Relaxed structures from a DFT study of In on B's site at the As core of the 90° Shockley partial in BAs (F-43m)

They can include metastable forms and reference structures, such as a clean host or a free molecule. Learned potentials proposed many of the starting structures, and made any amorphous part.

The defect in the dipole's cell (As288B287In), relaxed in r2SCAN:
576
Lattice="16.5858 -16.6472 0.0114 18.557 16.6472 -0.0169 0 0 13.5337" pbc="T T T"
As 17.35 -14.206 0.019
B 19.257 -13.495 0.022
As 13.298 -11.435 0.012
As 19.162 -11.424 0.015
B 15.25 -10.734 0.016
B 21.077 -10.703 0.01
As 21.044 -8.651 0.008
As 15.212 -8.649 0.012
B 17.168 -7.964 0.011
As 17.181 -5.888 0.011
As 22.986 -5.92 0.003
B 24.932 -5.263 0.02
B 7.255 -5.16 0.007
B 13.268 -5.167 0.006
B 19.142 -5.205 0.008
As 24.959 -3.213 0.031
As 7.19 -3.071 0.001
As 13.342 -3.083 0.007
As 19.217 -3.132 0.007
B 21.185 -2.456 -0.001
B 3.219 -2.429 0.022
B 15.355 -2.412 0.008
As 15.568 -0.339 0.022
B 0.998 0.352 0.029
B 17.551 0.351 0.003
As 17.781 2.423 0.008
As 6.499 2.489 0.005
As 12.062 2.554 0.024
B 25.716 3.005 0
B 19.766 3.117 0.004
B 13.998 3.178 0.009
As 25.834 5.141 0.018
As 14.075 5.227 0.009
As 19.881 5.192 0.005
B 16.017 5.902 0.006
B 21.863 5.876 0.007
As 10.253 7.977 -0.007
As 16.052 7.961 0.006
As 21.902 7.962 0.005
B 12.191 8.637 0.015
B 17.993 8.656 0.002
B 23.871 8.659 0.008
As 12.184 10.675 0.033
As 17.979 10.726 0
As 23.858 10.755 0.002
B 14.106 11.372 -0.003
B 19.916 11.43 0
As 19.843 13.506 -0.001
B 15.958 14.157 -0.012
B 26.906 -2.584 0.11
As 2.998 -0.339 0.063
B 6.747 0.396 0.076
B 11.604 0.572 0.296
As 27.206 -0.589 0.417
B 9.952 0.567 0.991
As 29.513 -0.535 1.544
As 9.33 2.542 1.525
B 10.282 -5.117 1.648
As 10.304 -3 1.589
B 7.368 5.968 1.642
As 14.434 -14.225 1.708
B 16.354 -13.505 1.712
As 16.245 -11.43 1.707
As 22.046 -11.397 1.692
B 12.292 -10.713 1.706
B 18.18 -10.732 1.706
As 18.14 -8.662 1.702
As 12.268 -8.623 1.698
As 23.935 -8.65 1.678
B 20.08 -7.967 1.7
B 25.877 -8.004 1.695
B 8.284 -7.945 1.708
B 14.233 -7.939 1.705
As 25.875 -5.976 1.706
As 14.241 -5.855 1.706
As 20.09 -5.906 1.7
As 8.287 -5.824 1.696
B 16.22 -5.184 1.705
B 22.035 -5.232 1.696
As 22.09 -3.173 1.697
As 4.247 -3.102 1.717
As 16.295 -3.108 1.708
B 29.706 -2.571 1.698
B 24.031 -2.523 1.713
B 6.201 -2.361 1.728
B 18.281 -2.426 1.7
B 12.387 -2.35 1.682
As 24.167 -0.462 1.68
As 18.471 -0.354 1.692
B 20.469 0.338 1.668
B 33.242 0.333 1.681
B 14.691 0.366 1.725
As 14.894 2.441 1.703
As 20.721 2.409 1.691
As 3.653 2.455 1.706
In 28.755 2.914 1.686
B 16.854 3.125 1.701
B 22.749 3.076 1.693
B 5.527 3.196 1.687
B 11.178 3.307 1.684
As 16.96 5.196 1.698
As 22.845 5.168 1.697
As 11.205 5.309 1.692
As 28.824 5.408 1.693
B 24.845 5.841 1.716
B 13.142 5.935 1.698
B 18.921 5.89 1.697
As 13.159 7.97 1.705
As 18.964 7.965 1.696
As 24.872 7.962 1.702
B 15.09 8.654 1.698
B 20.922 8.662 1.696
As 15.075 10.708 1.697
As 20.911 10.745 1.694
B 16.998 11.41 1.693
B 22.864 11.458 1.695
As 16.93 13.472 1.687
B 18.837 14.195 1.69
As 18.629 16.286 1.695
B 27.806 -5.319 1.755
As 27.803 -3.29 1.8
As 12.727 -0.281 1.767
B 3.972 0.376 1.767
As 26.369 2.199 1.781
As 6.038 -0.264 1.867
B 26.08 0.194 1.928
As 9.847 -0.234 3.026
B 8.354 3.278 3.247
B 9.406 -2.294 3.29
As 8.334 5.3 3.312
As 17.353 -14.205 3.406
B 19.258 -13.491 3.405
As 13.295 -11.44 3.399
As 19.16 -11.426 3.397
B 15.249 -10.738 3.398
B 21.078 -10.721 3.391
As 15.212 -8.654 3.395
As 21.041 -8.667 3.39
As 9.263 -8.63 3.426
B 17.168 -7.967 3.395
B 22.971 -7.985 3.377
B 11.254 -7.936 3.39
As 17.182 -5.892 3.394
As 22.97 -5.947 3.386
As 11.259 -5.821 3.371
B 24.911 -5.323 3.391
B 13.256 -5.151 3.399
B 19.141 -5.205 3.392
B 7.307 -5.1 3.399
As 24.918 -3.308 3.397
As 30.646 -3.211 3.409
As 13.309 -3.058 3.408
As 19.215 -3.135 3.391
As 7.297 -2.966 3.392
B 21.175 -2.453 3.388
B 3.202 -2.433 3.4
B 15.339 -2.405 3.404
As 21.327 -0.378 3.377
As 32.317 -0.411 3.355
As 2.98 -0.341 3.414
As 15.548 -0.333 3.44
B 23.274 0.292 3.354
B 30.31 0.258 3.375
B 1.005 0.354 3.391
B 11.789 0.398 3.442
B 17.556 0.352 3.41
As 17.786 2.424 3.394
As 23.637 2.364 3.448
As 12.025 2.482 3.371
As 6.476 2.559 3.393
B 13.973 3.143 3.391
B 19.773 3.115 3.389
B 32.022 3.123 3.418
As 25.828 5.134 3.431
As 14.062 5.208 3.389
As 19.885 5.194 3.387
B 16.009 5.889 3.389
B 21.87 5.879 3.389
B 27.822 5.918 3.424
B 10.252 5.97 3.376
As 10.253 7.993 3.388
As 16.047 7.953 3.387
As 21.911 7.972 3.386
B 12.196 8.637 3.401
B 17.989 8.651 3.388
B 23.886 8.677 3.391
As 12.19 10.669 3.421
As 17.975 10.721 3.385
As 23.886 10.789 3.384
B 14.104 11.382 3.395
B 19.91 11.425 3.384
As 19.834 13.499 3.38
B 15.954 14.163 3.38
B 26.819 -2.603 3.508
B 25.697 3.001 3.514
As 30.162 2.296 3.613
B 6.929 0.564 3.693
As 26.49 -0.608 3.812
B 8.572 0.559 4.401
As 24.21 -0.574 4.934
As 9.192 2.523 4.925
As 10.292 -2.999 5.041
B 7.375 5.954 5.029
As 14.467 -14.212 5.113
B 16.378 -13.503 5.113
As 16.248 -11.429 5.094
As 22.044 -11.389 5.09
B 12.291 -10.744 5.09
B 18.181 -10.732 5.091
As 18.14 -8.663 5.088
As 23.938 -8.654 5.065
As 12.256 -8.648 5.079
B 14.226 -7.956 5.085
B 20.078 -7.972 5.083
B 25.874 -7.99 5.088
B 8.278 -7.931 5.106
As 25.871 -5.961 5.097
As 14.239 -5.87 5.084
As 20.086 -5.913 5.083
As 8.284 -5.822 5.095
B 27.806 -5.313 5.125
B 16.22 -5.193 5.085
B 22.029 -5.246 5.078
B 10.274 -5.116 5.068
As 22.074 -3.198 5.079
As 4.227 -3.12 5.085
As 16.301 -3.117 5.087
B 24.014 -2.586 5.076
B 29.659 -2.53 5.096
B 6.16 -2.365 5.082
B 18.286 -2.428 5.084
B 12.337 -2.344 5.121
As 18.481 -0.354 5.095
As 29.483 -0.448 5.07
B 20.455 0.343 5.078
B 33.248 0.343 5.054
B 3.852 0.372 5.12
B 14.573 0.372 5.146
As 14.878 2.44 5.091
As 20.697 2.416 5.095
As 3.65 2.461 5.088
B 16.85 3.121 5.084
B 22.696 3.098 5.107
B 5.531 3.215 5.09
B 11.129 3.178 5.058
As 11.177 5.236 5.063
As 16.958 5.195 5.081
As 22.834 5.182 5.089
As 28.888 5.18 5.081
B 13.12 5.9 5.081
B 18.921 5.886 5.08
B 24.838 5.859 5.102
As 13.147 7.949 5.088
As 18.963 7.961 5.079
As 24.867 7.972 5.089
B 15.085 8.636 5.079
B 20.92 8.655 5.079
As 15.076 10.69 5.078
As 20.906 10.738 5.075
B 16.996 11.41 5.078
B 22.857 11.445 5.075
As 16.932 13.479 5.074
B 18.844 14.196 5.074
As 18.649 16.288 5.065
As 27.793 -3.286 5.161
As 5.803 -0.284 5.172
As 12.495 -0.256 5.242
As 26.986 2.34 5.158
B 28.982 3.079 5.157
B 27.529 0.298 5.314
As 8.679 -0.263 6.404
B 9.136 -2.324 6.665
As 21.419 -0.382 6.731
As 32.363 -0.378 6.748
B 23.471 0.302 6.703
B 30.414 0.299 6.722
As 23.738 2.371 6.746
B 8.353 3.258 6.659
As 8.326 5.284 6.716
As 17.364 -14.204 6.798
B 19.266 -13.493 6.795
As 13.296 -11.441 6.784
As 19.165 -11.422 6.783
B 15.249 -10.737 6.785
B 21.079 -10.702 6.778
As 9.28 -8.67 6.783
As 15.208 -8.655 6.78
As 21.046 -8.65 6.775
B 11.257 -7.959 6.768
B 17.166 -7.965 6.779
B 22.981 -7.965 6.76
As 11.271 -5.851 6.751
As 17.18 -5.89 6.779
As 22.988 -5.918 6.771
B 24.933 -5.263 6.787
B 7.253 -5.156 6.781
B 13.264 -5.173 6.775
B 19.143 -5.204 6.776
As 24.962 -3.213 6.798
As 30.646 -3.236 6.766
As 7.189 -3.069 6.772
As 13.34 -3.086 6.776
As 19.22 -3.131 6.777
B 21.191 -2.452 6.769
B 3.219 -2.429 6.791
B 15.353 -2.415 6.777
As 3 -0.338 6.833
As 15.567 -0.341 6.791
B 1.003 0.354 6.802
B 6.748 0.397 6.843
B 17.548 0.35 6.774
As 17.776 2.423 6.78
As 29.999 2.376 6.82
As 6.502 2.49 6.771
As 12.061 2.554 6.79
B 25.82 3.012 6.799
B 19.759 3.117 6.78
B 31.955 3.126 6.78
B 13.996 3.178 6.776
As 25.848 5.133 6.78
As 14.074 5.227 6.775
As 19.88 5.192 6.776
B 27.842 5.849 6.769
B 10.252 5.947 6.752
B 16.016 5.902 6.772
B 21.864 5.877 6.779
As 10.253 7.976 6.76
As 16.052 7.961 6.772
As 21.901 7.963 6.775
B 12.191 8.635 6.782
B 17.992 8.657 6.77
B 23.871 8.657 6.779
As 12.183 10.673 6.799
As 17.978 10.727 6.769
As 23.859 10.755 6.771
B 14.107 11.366 6.765
B 19.915 11.431 6.768
As 19.843 13.507 6.768
B 15.944 14.175 6.759
B 26.904 -2.587 6.876
B 11.603 0.572 7.063
As 27.212 -0.592 7.176
B 9.952 0.567 7.758
As 29.493 -0.565 8.311
As 9.33 2.542 8.292
As 23.936 -8.65 8.445
B 10.281 -5.12 8.415
As 10.304 -3.002 8.355
B 12.385 -2.351 8.449
As 24.231 -0.411 8.45
B 20.474 0.339 8.435
B 7.369 5.968 8.409
As 14.427 -14.215 8.477
B 16.355 -13.501 8.479
As 16.249 -11.428 8.474
As 22.049 -11.396 8.459
B 12.262 -10.782 8.473
B 18.183 -10.73 8.473
As 12.239 -8.669 8.465
As 18.143 -8.659 8.469
B 8.29 -7.959 8.475
B 14.215 -7.968 8.472
B 20.084 -7.962 8.467
B 25.877 -8.004 8.462
As 25.874 -5.977 8.473
As 14.23 -5.873 8.473
As 20.096 -5.899 8.467
As 8.29 -5.831 8.463
B 27.804 -5.323 8.522
B 16.213 -5.194 8.472
B 22.045 -5.22 8.463
As 22.109 -3.154 8.465
As 4.247 -3.101 8.483
As 16.291 -3.114 8.475
B 29.702 -2.59 8.463
B 24.061 -2.494 8.481
B 6.201 -2.357 8.495
B 18.28 -2.429 8.467
As 18.473 -0.355 8.459
As 12.725 -0.282 8.534
B 33.239 0.344 8.45
B 3.978 0.377 8.534
B 14.689 0.366 8.492
As 26.735 2.312 8.542
As 14.89 2.441 8.47
As 20.73 2.409 8.457
As 3.665 2.457 8.473
B 28.877 2.984 8.469
B 16.847 3.126 8.469
B 22.769 3.074 8.459
B 5.535 3.197 8.454
B 11.178 3.307 8.451
As 28.83 5.123 8.461
As 16.958 5.197 8.465
As 22.853 5.166 8.463
As 11.204 5.309 8.459
B 24.858 5.833 8.483
B 13.141 5.935 8.465
B 18.919 5.891 8.464
As 13.159 7.97 8.472
As 18.962 7.965 8.463
As 24.876 7.956 8.469
B 15.091 8.652 8.464
B 20.92 8.663 8.462
As 15.076 10.704 8.464
As 20.91 10.746 8.461
B 16.995 11.415 8.459
B 22.863 11.459 8.462
As 16.923 13.483 8.453
B 18.834 14.198 8.457
As 18.627 16.289 8.463
As 27.798 -3.296 8.567
As 6.04 -0.262 8.633
B 26.19 0.281 8.704
As 9.846 -0.234 9.793
B 8.356 3.279 10.015
B 22.973 -7.982 10.143
As 11.258 -5.829 10.134
B 9.405 -2.293 10.055
As 21.341 -0.373 10.137
As 32.286 -0.386 10.109
B 23.294 0.302 10.111
B 30.234 0.303 10.076
As 29.967 2.384 10.106
As 12.024 2.482 10.139
B 19.768 3.115 10.146
B 31.943 3.115 10.141
As 8.335 5.299 10.08
B 10.253 5.969 10.143
As 21.91 7.972 10.15
As 17.975 10.721 10.149
As 23.886 10.789 10.148
B 19.91 11.425 10.15
As 19.834 13.5 10.145
B 15.942 14.175 10.143
As 17.368 -14.203 10.16
B 19.268 -13.489 10.166
As 13.291 -11.449 10.162
As 19.164 -11.424 10.163
B 15.247 -10.743 10.163
B 21.081 -10.719 10.157
As 9.279 -8.673 10.164
As 15.208 -8.66 10.161
As 21.043 -8.664 10.156
B 17.166 -7.969 10.16
B 11.252 -7.949 10.152
As 17.181 -5.893 10.16
As 22.973 -5.944 10.153
B 24.914 -5.319 10.158
B 13.253 -5.157 10.164
B 19.142 -5.204 10.158
B 7.306 -5.095 10.159
As 24.925 -3.301 10.164
As 30.645 -3.221 10.17
As 13.308 -3.062 10.173
As 19.219 -3.133 10.156
As 7.297 -2.964 10.155
B 3.202 -2.433 10.166
B 15.337 -2.407 10.17
B 21.182 -2.448 10.152
As 2.983 -0.341 10.179
As 15.547 -0.334 10.205
B 1.011 0.355 10.153
B 11.788 0.398 10.208
B 17.554 0.351 10.174
As 17.782 2.424 10.155
As 23.7 2.361 10.18
As 6.479 2.559 10.161
B 25.811 3.007 10.246
B 13.97 3.143 10.159
As 25.842 5.128 10.202
As 14.061 5.208 10.156
As 19.885 5.194 10.151
B 27.841 5.841 10.164
B 16.008 5.89 10.156
B 21.871 5.88 10.151
As 10.253 7.992 10.155
As 16.046 7.952 10.155
B 12.195 8.636 10.168
B 17.988 8.652 10.153
B 23.886 8.676 10.154
As 12.189 10.667 10.188
B 14.105 11.375 10.16
B 26.823 -2.596 10.275
B 6.93 0.565 10.46
As 26.509 -0.594 10.58
B 8.572 0.559 11.169
As 24.214 -0.568 11.696
As 9.192 2.523 11.694
As 14.468 -14.214 11.831
B 16.378 -13.503 11.841
As 23.938 -8.654 11.832
As 12.256 -8.648 11.844
B 20.079 -7.972 11.848
B 8.277 -7.931 11.84
As 14.239 -5.87 11.849
As 20.087 -5.912 11.849
As 8.284 -5.822 11.842
B 22.03 -5.244 11.844
B 10.274 -5.116 11.829
As 22.076 -3.195 11.844
As 4.227 -3.12 11.85
As 10.292 -2.999 11.805
B 24.017 -2.581 11.841
B 29.658 -2.533 11.845
B 6.16 -2.365 11.847
B 18.286 -2.428 11.848
As 29.477 -0.454 11.801
B 20.456 0.344 11.833
B 33.247 0.34 11.807
As 20.699 2.416 11.839
B 16.85 3.121 11.848
B 22.701 3.096 11.831
B 28.984 3.078 11.802
B 11.129 3.178 11.826
As 11.176 5.236 11.83
As 16.958 5.195 11.847
As 22.834 5.181 11.847
B 13.12 5.9 11.848
B 18.922 5.885 11.844
B 7.375 5.954 11.797
As 18.963 7.961 11.844
As 24.867 7.972 11.849
B 15.085 8.636 11.847
B 20.921 8.655 11.844
As 15.076 10.69 11.845
As 20.906 10.737 11.84
B 16.997 11.409 11.839
B 22.857 11.445 11.84
As 16.933 13.477 11.832
B 18.845 14.195 11.836
As 18.649 16.287 11.821
As 16.248 -11.43 11.855
As 22.044 -11.389 11.857
B 12.291 -10.744 11.852
B 18.182 -10.732 11.855
As 18.14 -8.663 11.853
B 14.226 -7.956 11.851
B 25.874 -7.99 11.854
As 25.871 -5.961 11.863
B 27.806 -5.313 11.891
B 16.22 -5.193 11.851
As 27.792 -3.285 11.927
As 16.301 -3.117 11.852
B 12.337 -2.344 11.886
As 18.481 -0.354 11.855
As 5.803 -0.284 11.938
B 3.852 0.372 11.885
B 14.573 0.372 11.911
As 26.988 2.342 11.937
As 14.878 2.44 11.857
As 3.65 2.461 11.853
B 5.531 3.215 11.857
As 28.889 5.18 11.85
B 24.838 5.86 11.865
As 13.147 7.949 11.855
As 12.495 -0.256 12.007
B 27.529 0.299 12.097
As 8.678 -0.264 13.172
As 30.192 2.277 13.314
B 9.136 -2.324 13.43
B 30.463 0.234 13.424
B 8.351 3.258 13.427
B 13.475 -13.517 13.517
As 9.264 -8.625 13.521
B 22.98 -7.966 13.526
B 11.26 -7.946 13.53
As 11.273 -5.842 13.514
As 30.646 -3.227 13.529
As 21.405 -0.385 13.491
As 32.392 -0.411 13.502
B 23.448 0.294 13.462
As 23.679 2.371 13.481
As 8.325 5.284 13.483
B 10.251 5.947 13.519
B 27.821 5.928 13.507
